| crystal | symmetry | theory | min. optical phonon freq. at Γ (imag. as negative) [cm^-1] |
|---|---|---|---|
| AuNi₂ | #164 | LDA | 79.93 |